With DFT (r2SCAN), we obtain for a (001) slab of SrRu2P2 [I4/mmm] an adsorption energy of H2O by r2SCAN of -0.88 eV, an adsorption energy of NH3 by r2SCAN of -0.71 eV and an adsorption energy of H2O less that of NH3 by r2SCAN of -0.168 eV. With r2SCAN+rVV10, we obtain for the (231) surface of RhIr4 [I4/m] a surface energy of 3.26 J/m2. Calculations on Sb2SiSe4 [R3m] with vdW-DF-cx yield a density of 5.70 g/cm³ and an energy above competing phases of 117 meV/atom. With DFT (r2SCAN), we obtain for TiV2C2 [Immm] a mean linear thermal expansion at 300 K in the full quasi-harmonic approximation by r2SCAN of 5.0 10⁻⁶/K and a share of the positive part of the expansion at 300 K that modes with a negative Grüneisen parameter cancel, by r2SCAN of 0.00 %. With hybrid DFT (HSE06), we obtain for LiPa3O8 [I4/mmm] a volume of 12.4 Å³/atom. With r2SCAN+rVV10, we obtain for TiSi2-type TiGe2 a net moment of 0.00 μB/atom. Calculations on LaIr2P [Cmcm] with DFT (r2SCAN) yield a net moment of 0.00 μB/atom. Calculations on Cd4ZnS5 [R3m] with r2SCAN+rVV10 yield a density of 4.70 g/cm³, an energy above competing phases of 23 meV/atom and a cohesive energy of 3.03 eV/atom.